DFT results

DFT-r2SCAN gives chalcopyrite CuAlSe₂ a ΔEf of -0.76 eV atom⁻¹. SCAN gives Al₃Se₃S (R3̄m, #166) (remark: doubtful: it includes the strain energy of another functional's geometry) a ΔEf of -0.86 eV atom⁻¹. r2SCAN+rVV10 predicts that HfIrIn5 (P4/mmm) has a ΔEf of -0.22 eV atom⁻¹. optPBE-vdW predicts that W₃Ta₂TiAl₂ (Pm, #6) has a ΔEf of -0.11 eV atom⁻¹.